Simulation summary

Ir1 Ni2 Pt2 Ru3 Si8 (space group #8)
functional: N12
electronic density of states near the Fermi level (within about 0.4 eV): 0.414 states/eV per atom
ΔH_mix relative to Ir2PtNiSi4 (Amm2) and Ru2PtNiSi4 (Amm2): -4.789 meV per atom

Au1 In2 Na3 (space group #227), neutral native In interstitial, 24-atom cell
functional: GAM
electronic density of states near the Fermi level (within about 0.4 eV): 0.361 states/eV per atom

Pb2ZrNbO6 (space group R3m), Ag substituting for Pb (site 1 of 2), 1 in 8
functional: r2SCAN
electronic density of states near the Fermi level (within about 0.4 eV): 0.295 states/eV per atom

WRh3 (space group P63/mmc), Sn substituting for W, 16.7% Sn
functional: revTPSS
electronic density of states near the Fermi level (within about 0.4 eV): 0.700 states/eV per atom

Al3 La1 Pd2 (space group #191), neutral missing Al atom, 36-atom cell
functional: BEEF-vdW
electronic density of states near the Fermi level (within about 0.4 eV): 0.506 states/eV per atom

In2 Ru1 Y6 (space group #189), neutral In-on-Y antisite (13-fold site), 54-atom cell
functional: HSE06
electronic density of states near the Fermi level (within about 0.4 eV): 0.784 states/eV per atom

Au2 Bi1 In1 (space group #187)
functional: HSEsol
electronic density of states near the Fermi level (within about 0.4 eV): 0.305 states/eV per atom

Al11 Fe1 La1 (space group #2), neutral missing Al atom (next to 8 Al and 2 Fe), 26-atom cell
functional: r2SCAN
electronic density of states near the Fermi level (within about 0.4 eV): 0.439 states/eV per atom

Sc4As3Te (space group Cmmm)
functional: r²SCAN+SOC
electronic density of states near the Fermi level (within about 0.4 eV): 0.292 states/eV per atom

Ag3CuZn12 (space group P4/mmm), Hg substituting for Ag (site 2 of 2), 16.7% Hg
functional: r²SCAN+rVV10
remark: doubtful: the k-mesh, or the interpolation on it, may be too coarse
electronic density of states near the Fermi level (within about 0.4 eV): 0.276 states/eV per atom

As2 Bi1 Sb3 Y6 (space group #2), Sn replacing Sb (site 2 of 2), 1 in 12
functional: BEEF-vdW
electronic density of states near the Fermi level (within about 0.4 eV): 0.205 states/eV per atom

Ca1 Ni4 Sn2 Sr1 (space group #187), neutral missing Ca atom, 32-atom cell
functional: r2SCAN
electronic density of states near the Fermi level (within about 0.4 eV): 0.648 states/eV per atom